the gas-phase ion-pair formation e⁻ + ZnO → Zn⁺ + O⁻ + e⁻; PBE0-D3(BJ)//ωB97X-D3(BJ) (remark: not checked against measurements; the neutral has a lower form); reaction threshold energy from thermochemistry at 0 K: 9.13 eV
rocksalt MgO, (001) film clamped to the lattice of TiN, space group Fm-3m, pseudocubic axes a ≤ b, single domain at 0 K and fixed strain; PBEsol (remark: not checked against measurements; functionals give different space groups; r2SCAN+rVV10 misses the rise in permittivity seen in real (Be,Mg)O films); large-signal out-of-plane permittivity over ±1 MV/cm: 10.2; field-induced polarization perpendicular to the film at 1 MV/cm: 0.82 μC cm⁻²; dielectric energy storage density under a field of 1 MV/cm perpendicular to the film: 0.41 J/cm³
TS3 for Si–Ge cleavage by HF in the SiGe cluster model SiH(OH)$_2$-GeH$_3$ in aqueous solution, 3 further explicit waters, etchant at 1 mol/L, associative path; at this point: H transfer; ωB97M-V/SMD//B3LYP-D4; IAO atomic charge at the Si centre: 1.75 e; IAO charge q(Ge) of the leaving atom: -0.22 e
a-InZnO (In:Zn = 1:2), O atom (bonded to 2 In and 2 Zn; 2.87 Å from the defect) at interstitial H (charge -1; as H on metal; nearest metals Zn at 1.6 Å, Zn at 1.8 Å, Zn at 2.3 Å, Zn at 3.1 Å and In at 3.3 Å); r²SCAN (remark: not checked against measurements; a learned potential made the glass; usually not the lowest form at this charge; includes a lasting rearrangement of the glass; without the cell's charged background, about 0.2 eV higher per unit of positive charge; with the core hole its sign may differ); O 1s BE shift (initial state only) vs. mean O BE of the defect-free film: -0.07 eV; initial-state O 1s core-level binding energy shift relative to the same atom in the defect-free structure: 0.22 eV
gaseous Ir(MeCp)(C2H4), name: (ethylene)(methylcyclopentadienyl)iridium; ωB97X-D3(BJ); minimum center–ligand bond length r(Ir–C): 2.062 Å; longest Ir–C distance from the central atom to a ligand: 2.248 Å; C2H4-Ir-MeCp angle: 155 degrees
freestanding HfO$_2$ membrane with (001) faces and 6 cation layers, derived from the tetragonal P42/nmc polymorph, indexed on a 3.6 × 3.6 × 5.2 Å cell, at -1.5% biaxial strain, bare; r²SCAN+rVV10 (remark: not checked against measurements); mean bond length of surface oxygen with 2 cation neighbours: 2.00 Å; Bader partial charge averaged over surface oxygen atoms bridging 2 cations: -1.26 e; mean bond length of surface oxygen with 4 cation neighbours: 2.22 Å; Bader partial charge averaged over surface oxygen atoms bridging 4 cations: -1.32 e
gas-phase dissociative electron attachment e⁻ + BMe2(NHtBu) → BMe2 + NHtBu⁻; r²SCAN-D4//ωB97X-D3(BJ) (remark: not checked against measurements); reaction threshold energy from thermochemistry at 0 K: 4.50 eV
isolated Re atom on unsupported graphene with a divacancy whose rim has 4 C sites occupied by N; rev-vdW-DF2 on r²SCAN+rVV10 geometries (remark: the same calculation in r2SCAN+rVV10 missed its lab check; a second code binds it more weakly); E$_{sheet}$ + E$_{free}$ atom − E$_{sheet}$+atom at the most stable site: 6.92 eV; relative energy of the permeation transition state (reference: isolated atom): -6.83 eV
CuAu-type BiLi; PBEsol; a-axis length: 3.3189 Å; c-axis length: 4.1925 Å; vs experiment: a = 4.75 Å (L1_0, face-centred tetragonal cell)
rupture of the silicon–oxygen bond of the low-k organosilicate model compound Si(OSiH$_3$)(CH$_3$)$_2$-OSiH$_3$ by the F⁻ anion in an aqueous medium, 3 further explicit waters, etchant at 1 mol/L, direct path with no adduct; ωB97M-V/C-PCM//B3LYP-D4 (remark: this method missed its lab check); complexation free energy at 25 °C (reactant complex minus separated reactants): 46.2 kJ/mol; ΔG‡ relative to separated reactants (Si-F forming, Si-O breaking, 25 °C): 131.3 kJ/mol; G(product complex) − G(separated reactants) at 25 °C: 64.6 kJ/mol
the reaction Ir(MeCp)(cod)* → Ir(cod)* + (MeCp)* on Ir(111), cod: 1,5-cyclooctadiene; optB88-vdW//rev-vdW-DF2 (remark: the same calculation in rev-vdW-DF2 missed its lab check; the saddle is mainly another motion than the bond's breaking); reaction barrier measured from the adsorbed reactant: 0.83 eV; E$_a$,app (from the gas-phase reactant): -0.53 eV
one adsorbed In atom on an Ru(0001) substrate; transition-state theory on PBEsol with r²SCAN+rVV10's prefactor (remark: the same calculation in r2SCAN+rVV10 missed its lab check on barriers; only a scale, as the barrier is under 3 kT); hopping rate per path in the easiest direction at 100 °C: 1.2e+11 s⁻¹; hopping rate per path in the easiest direction at 250 °C: 2.3e+11 s⁻¹; hopping rate per path in the easiest direction at 400 °C: 3.4e+11 s⁻¹
C$_2$H$_2$ on I-precovered Rh(111) (4.0 I/nm²), 1.01 nm² cell; RPBE//rev-vdW-DF2 (remark: the same calculation in rev-vdW-DF2 missed its lab check on clean surfaces); binding energy to the surface (negative if bound): -1.36 eV; change in adsorption energy relative to the clean surface (positive = weaker binding): 0.74 eV
gas-phase reaction RuF6 → RuF5 + F; PBE0-D3(BJ); Ru-F bond length to the leaving ligand in the reactant: 1.808 Å; total Wiberg-Mayer bond index to the leaving ligand: 0.74; reciprocal of the compliance constant of the bond that breaks: 181 N/m; sum of Bader atomic charges over the leaving ligand in the reactant: -0.46 e; vertical electronic dissociation energy (unrelaxed fragments): 203 kJ/mol
gas-phase dissociative ionization e⁻ + PH2(SMe) → PH2⁺ + SMe + 2 e⁻; CCSD(T)//ωB97X-D3(BJ) (remark: not checked against measurements); reaction threshold energy from thermochemistry at 0 K: 12.47 eV
low-density amorphous InGaZnO$_4$ (5.53 g/cm³), O atom (neighbours In at 2.08 Å (which has 5 O), In at 2.12 Å (5 O), In at 2.33 Å (6 O), In at 2.34 Å (6 O)), defect-free, quenched sample 1; HSE06 ΔSCF on r²SCAN geometries (remark: not checked against measurements; a learned potential made the glass); E$_B$(O 1s) − ⟨E$_B$(O 1s, defect-free film)⟩: 0.05 eV
AlCpI adsorbed on Al-terminated Al3Ti(110); optB88-vdW//rev-vdW-DF2 (remark: the same calculation in rev-vdW-DF2 missed its lab check); ΔE$_{form}$ (ref. Al(s), CH$_4$(g), HI(g), H$_2$(g)): 2.96 eV
Si0.5Ge0.5(100)-(2×1), with one Cl on each dimer atom, etch step (*Ge)(*GeCl)(*Si)SiCl → the surface without it + SiCl2(g) (SiCl2 leaving, with its neighbour's Cl), 1.22 nm² cell; r²SCAN+rVV10 (remark: for the first to leave a perfect terrace; one random arrangement of the alloy; other bonds change too); zero-point vibrational energy correction to the reaction energy, final state the separated products: -0.09 eV
P42/nmc tetragonal Hf$_{0.5}$Zr$_{0.5}$O$_2$, Ca on 6.25% of cation sites, compensating O vacancies on 3.12% of O sites, stress-free, one quasi-random Hf15Zr15Ca2O62 cell; r²SCAN+rVV10 (remark: not checked against measurements; the tetragonal cell is distorted, and is tetragonal only on average); polycrystalline bulk modulus in the Hill approximation: 203 GPa; shear modulus (Voigt–Reuss–Hill average): 82 GPa
La-substituted GaN in the layered hexagonal phase, kept flat, with La at 8.33% cation-site occupancy, clamped to the wurtzite phase's (0001) plane at +3% biaxial strain, one quasi-random Ga44La4N48 cell; r²SCAN (remark: not checked against measurements); a-axis lattice parameter: 3.354 Å; unit-cell parameter c: 4.957 Å
the aqueous oxidation of the Si-H bond of Si(NH2)3-H (a cluster model of hydrogen-rich nitride or polysilazane) by H2O2, 3 further explicit waters, etchant at 1 mol/L, an alternative to the lowest path found, multistep oxidation; LC-ωPBE-D3(BJ)/SMD//B3LYP-D4 (remark: this method missed its lab check; the vibrations don't confirm a saddle); Gibbs free energy barrier at 25 °C (largest rise from the reactants or any preceding minimum): 99.8 kJ/mol
[CdCl$_3$(OH)]²⁻ dianion in the aqueous phase, tetrahedral, singlet; ωB97M-V/SMD//B3LYP-D4 with no outer waters; HOMO level: -9.489 eV; orbital energy of the possibly diffuse LUMO: 0.887 eV; implicit-solvent free energy of solvation: -733.9 kJ/mol; dipole moment (origin at the center of mass): 1.79 D
O-deficient site (V_O) with 2 F added, close to the a-HfO$_2$/a-InGaZnO$_4$ interface, 0.8 Å into the amorphous InGaZnO4 from interface 1; HSE06 (remark: one site in one model; a nearby site is lower; a lower state of another sort isn't counted; includes a wider rearrangement of the stack; a lower structure may be missing; not checked against measurements); binding energy relative to 2 separated F interstitials 5.0 Å deep in amorphous InGaZnO$_4$ (positive for binding), with the Fermi level at the a-InGaZnO$_4$ VBM: 1.70 eV; binding energy (positive if bound) relative to 2 separate atoms of interstitial F 5.0 Å into the amorphous InGaZnO$_4$, Fermi level at mid-gap of amorphous InGaZnO$_4$: 1.70 eV; dissociation energy into 2 separate interstitial F atoms 5.0 Å into amorphous InGaZnO$_4$ (positive if bound), Fermi level at the conduction band minimum of amorphous InGaZnO$_4$: 1.70 eV
TiCl$_4$ at the H-terminated 4H-SiC(000-1) surface, one H atom per topmost C, coverage 1.02 per nm², intact; RPBE-D3//r²SCAN+rVV10 (remark: not checked against measurements; the gap nearly closes, so it's sensitive to the cell and method); ΔE$_{ads}$ (negative means binding): -0.50 eV
ScSi (space group Cmcm), Sc-Si divacancy; r²SCAN + transition-state theory with r²SCAN vibrations (remark: this method missed its lab check on diffusion in compounds; a lower path may exist; uses lower magnetic states in which it wasn't relaxed); base-10 logarithm of the b-axis defect diffusivity in cm²/s at 300 °C: -18.8
gas-phase dissociation n-C4F9⁺ → 1-C4F8⁺ + F, parent molecule: nonafluorobutyl radical; ωB97M-V//ωB97X-D3(BJ) (remark: not checked against measurements); reaction energy for dissociation at 0 K: 3.81 eV
amorphous Si$_3$N$_4$ film surface with NH$_2$ and NH site densities of 4.3 and 4.3 nm⁻², respectively, reaction N-H* + WCl5 → N-WCl4* + HCl at a full inhibitor layer of acetylacetone (enol) (bound by Hacac + NH2* → C5H7O2* + NH3; 3.4 per nm²), less one molecule per cell,, 1.16 nm² cell, gas at 10 Pa; transition-state theory on HSE06-D3(BJ)//r²SCAN+rVV10 (remark: not checked against measurements; from a constrained structure, not a true saddle; its edge-sharing tetrahedra may be unusually reactive; one patch of a glass that a learned potential made; the slab has a lower form; the true top may be higher; with estimated vibrations); log₁₀ of the net reaction rate per surface site (s⁻¹) at 250 °C, side reactions ignored: -5.3; log₁₀ of the net reaction rate per surface site (s⁻¹) at 400 °C, side reactions ignored: -3.7; log₁₀ of the net reaction rate per surface site (s⁻¹) at 550 °C, side reactions ignored: -3.4
amorphous SiO2 on monolayer MoS2, S atom (bonded to 3 Mo at 2.39 Å; 1.5 Å into the monolayer MoS2 from the interface) in a stack; PBEsol ΔSCF on HSE06+D3(BJ) geometries (remark: atoms' shifts narrowly missed their lab check; one small model of the interface); core-level S 2p binding-energy shift (relative to the mean line inside the monolayer MoS2): 0.00 eV; initial-state part of the S 2p shift (relative to the mean line inside the monolayer MoS2): 0.00 eV; final-state (screening) part of the S 2p shift (relative to the mean line inside the monolayer MoS2): 0.00 eV
decomposition of surface-bound Mo(cyclo-C(CHCH$_3$)CHCHCHCHCH) to adsorbed Mo and adsorbed cyclo-C(CHCH$_3$)CHCHCHCHCH on molybdenum (321); harmonic transition-state theory on rev-vdW-DF2 (remark: this method missed its lab check on barriers; no saddle, as the path falls straight to the products); log10(k$_f$/s⁻¹) at 200 °C: 10.9; log10(k$_f$/s⁻¹) at 300 °C: 11.2; log10(k$_f$/s⁻¹) at 400 °C: 11.4; log10 of the site-normalized backward rate constant in s⁻¹ at unit coverages, 300 °C: 8.6
Cu (111), bare, reaction Ru(EtCp)2 → Ru(EtCp)* + EtCp* (Ru(EtCp)2 = bis(ethylcyclopentadienyl)ruthenium) at a full inhibitor layer of iodoethane (bound by EtI → C2H5* + I*; 2.7 per nm²), 1.48 nm² cell, gas at 10 Pa; transition-state theory on r²SCAN+rVV10 (remark: not checked against measurements; a surface atom is drawn up, over an unknown barrier; from a constrained structure, not a true saddle; the final products' energy is unknown; with estimated vibrations); log₁₀ of the net reaction rate per surface site (s⁻¹) at 150 °C, side reactions ignored: -32.2; log₁₀ of the net reaction rate per surface site (s⁻¹) at 250 °C, side reactions ignored: -26.2; log₁₀ of the net reaction rate per surface site (s⁻¹) at 350 °C, side reactions ignored: -22.0
gaseous FeF(CO)2⁺, cation of: dicarbonylfluoroiron; ωB97M-V//ωB97X-D3(BJ); spin degeneracy of the electronic ground state: 5
the reaction SiClI3* → SiI3* + Cl* on Si-terminated TiSi(210) (axes b < c < a); RPBE//rev-vdW-DF2 (remark: an adsorbate has partly split; an earlier saddle may be higher; it probably has a faster way to split; no saddle was found on the path); energy of the highest point on the proposed path relative to the adsorbed reactant: 0.59 eV